hafnium germanate (HfGeO4) (I4_1/amd) (temperature: 300) was studied in r2SCAN, where its lattice thermal conductivity along [001] at 300 K obtained by solving the BTE with r2SCAN force constants equals 14.37 W/m-K.